* Cd4HgO5 (space group C2/m), (100) surface, 14.4 Å film: PBEsol work function Φ 4.74 eV
* tetragonal Y-Pd-In compound Y5Pd4In (space group P4/mmm), Sr on the Y site (Sr_Y) (14-fold site), 1 in every 20 substituted: HSE06 (remark: doubtful) ΔE_sub 0.74 eV
* orthorhombic potassium lithium oxide KLiO (001) (space group Cmce), d_slab = 12.8 Å: r²SCAN surface formation energy 0.94 J/m^2
* monoclinic zirconium sulfide ZrS3 (space group P21/m), Ge on the S site (Ge_S) (site 2 of 3), 1 in every 24 substituted: HSE06+D3(BJ) (remark: doubtful) calculated maximum bandgap in the neighbourhood of the Fermi energy 0.877 eV [observed: undoped ZrS3 (monoclinic, P21/m): optical gap = 2.17 eV (single crystal, optical transmission)]
* triclinic Pt5S4Se3Te3 (space group P1), P on the S site (P_S) (site 4 of 4), 1 in every 8 substituted: v2-sregTM mean density of states in a window of roughly ±0.4 eV centred on EF 0.236 states/eV per atom
* rhombohedral CaGeO3 (space group R-3), neutral vacant Ge site (Va_Ge), 40 atoms per supercell, pure elements as reference: PBEsol (remark: doubtful) formation enthalpy 11.17 eV
* BaSrBi4O12 (space group C2/m): r²SCAN effective mass of electrons 0.44 m_e
* cubic Ca-Mg-Au compound Ca4MgAu (space group F-43m), Al on the Mg site (Al_Mg), 1 in every 4 substituted: r2SCAN+SOC mean density of states in a window of roughly ±0.4 eV centred on EF 0.803 states/eV per atom
* orthorhombic Al2B4N3P3 (space group C222), neutral vacant P site (Va_P) (next to 4 B), 48 atoms per supercell, pure elements as reference: SevenNet-l3i5 (machine-learned potential) formation enthalpy 0.76 eV
* tetragonal Nb-Mo-Al compound Nb5Mo4Al (space group P4/mmm): r2SCAN-L mean density of states in a window of roughly ±0.2 eV centred on EF 0.568 states/eV per atom
* In3Ga5Se6S2 (space group Pm), Al substituting for Ga (site 4 of 5), 1 in 10: HSE06+D3(BJ) (remark: doubtful: it includes the strain energy of another functional's geometry) ΔE_sub -0.38 eV
* monoclinic Se4Te2Zr3 (space group C2/m): r2SCAN+D3(BJ) (remark: doubtful: the gap is so narrow that the bands may be crossed or inverted) calculated direct gap Eg,dir 0.372 eV